We ran r2SCAN meta-GGA on BaAg2Ga2 (P4/nmm) and found that its product of resistivity and electron mean free path along the least favourable axis is 28.9 ×10⁻¹⁶ Ω m². We ran r2SCAN meta-GGA on ScMg3 (Fm-3m) and found that its average QTAIM charge of Sc is 0.77 e and its average QTAIM charge of Mg is -0.26 e. When Ta6NbRu2 (C2/m) is calculated with r2SCAN meta-GGA, the CIELAB lightness L* is 82, the a* value is -1, the b* value is 2 and the CIE 1976 a,b chroma is 2. When Ca6SeS5 (C2/m) is calculated with r2SCAN meta-GGA, the B/G ratio is 1.43, the longitudinal acoustic velocity is 6.40 km s⁻¹, the transverse sound velocity is 3.86 km s⁻¹, the average sound velocity is 4.26 km s⁻¹, the Debye temperature T_D is 443 K and the minimum lattice thermal conductivity is 0.95 W/(m K).